Calculated properties

At the PET-OMat-S (machine-learned potential) level, TaCsBr6 (space group C2/m, #12) shows a formation energy from the elements of -1.36 eV per atom.
At the LDA level, MoWTaS6 (space group Cm, #8) (remark: doubtful: it includes the strain energy of another functional's geometry) shows a formation energy from the elements of -1.20 eV per atom.
According to HSE06, AgCoTi6 (space group I4/mmm, #139) has a formation energy from the elements of 0.08 eV per atom.
According to PBE+U, Ni2Ba3Ge4O14 (space group C2, #5) has a formation energy from the elements of -2.27 eV per atom.
At the r2SCAN+D3(BJ) level, PdPt5Te12 (space group C2/m, #12) shows a formation energy from the elements of -0.41 eV per atom.
According to LDA, HfZr3Mo2Ge4 (space group Amm2) (remark: doubtful: it includes the strain energy of another functional's geometry) has a formation energy from the elements of -0.73 eV per atom.
At the optB88-vdW level, Ba4Rh2AuZn (space group P-6m2) (remark: doubtful: it includes the strain energy of another functional's geometry) shows a formation energy from the elements of -0.40 eV per atom.
According to PET-OMAD-S (machine-learned potential), Al2In5N3Sb4 (space group R3m, #160) has a formation energy from the elements of 0.22 eV per atom.
At the BEEF-vdW level, Mg2MnGa3 (space group R-3m) (remark: doubtful: it includes the strain energy of another functional's geometry) shows a formation energy from the elements of -0.15 eV per atom.
According to HSE06, Ge2CdS2Te (space group P-3m1) (remark: doubtful: it includes the strain energy of another functional's geometry) has a formation energy from the elements of -0.20 eV per atom.
According to HSE06, NbTi3C2N2 (space group R3m, #160) (remark: doubtful: it includes the strain energy of another functional's geometry) has a formation energy from the elements of -1.31 eV per atom.
At the PBEsol level, Zr8Ti (space group P6/mmm, #191) shows a formation energy from the elements of 0.02 eV per atom.
At the PET-OMat-S (machine-learned potential) level, AlW2VC2 (space group P6_3/mmc, #194) shows a formation energy from the elements of -0.23 eV per atom.
According to r2SCAN+rVV10, In2NiIr2Nb3Mg (space group Amm2, #38) has a formation energy from the elements of -0.29 eV per atom.
At the optB88-vdW level, TaNb2WTe8 (space group Imm2) (remark: doubtful: it includes the strain energy of another functional's geometry) shows a formation energy from the elements of -0.26 eV per atom.
At the rev-vdW-DF2 level, V2ZrSeS5 (space group Cm, #8) shows a formation energy from the elements of -1.14 eV per atom.
According to SevenNet-0 (machine-learned potential), Bi2Ag3Ce (space group P-3m1, #164) has a formation energy from the elements of -0.20 eV per atom.
According to MS-B86bl, CsAg2AuS2 (space group C2/c) (remark: doubtful: it includes the strain energy of another functional's geometry) has a formation energy from the elements of -0.46 eV per atom.
At the HSE06 level, BiSc2Sb (space group P3m1, #156) (ordered, space group P3m1, 12% unlike pairs) (remark: doubtful: it includes the strain energy of another functional's geometry) shows a formation energy from the elements of -1.00 eV per atom.
At the WC level, Ni2PdAl (space group P4/mmm) (remark: doubtful: it includes the strain energy of another functional's geometry) shows a formation energy from the elements of -0.47 eV per atom.
At the PBEsol level, Mn2NbZr (space group I4_1/amd, #141) (ferromagnetically ordered) shows a formation energy from the elements of -0.11 eV per atom.
According to r²SCAN, LuMg5 (space group P4/mmm, #123) has a formation energy from the elements of -0.02 eV per atom.
According to vdW-DF2, BiPtTlO6 (space group P312, #149) (remark: doubtful: it includes the strain energy of another functional's geometry) has a formation energy from the elements of -0.68 eV per atom.
According to MACE-MPA-0 (machine-learned potential), Al2GaMn (space group I4/mmm, #139) has a formation energy from the elements of -0.17 eV per atom.
At the PET-OMAD-S (machine-learned potential) level, HgCu2GeS3Se (space group Cm, #8) shows a formation energy from the elements of -0.31 eV per atom.
According to PBEsol, Bi3AlNi12 (space group P4/mmm, #123) has a formation energy from the elements of -0.01 eV per atom.
At the r²SCAN level, BaSCl (space group C2/m, #12) shows a formation energy from the elements of -2.21 eV per atom.
At the SCAN+rVV10 level, V2SSe3 (space group Pmn2_1, #31) (remark: doubtful: it includes the strain energy of another functional's geometry) shows a formation energy from the elements of -0.87 eV per atom.
At the PBEsol level, B2Al5As4P3 (space group R3m, #160) shows a formation energy from the elements of -0.21 eV per atom.
At the r2SCAN+D3(BJ) level, WMoS2Te2 (space group R3m) shows a formation energy from the elements of -0.53 eV per atom.
At the r2SCAN-L level, Mg3Ni2Y (space group P6/mmm, #191) shows a formation energy from the elements of -0.14 eV per atom.
According to PBEsol, CuNdO3 (space group Pm-3m, #221) has a formation energy from the elements of -1.97 eV per atom.